Compound & Space group & Theory & Result \\
\hline
KBiO2 & C2/c & HSE06 & calculated band gap 2.72 eV \\
FeLi2O3 & No. 5 & r2SCAN+U & density 3.81 g/cm³; energy above competing phases 0 meV/atom \\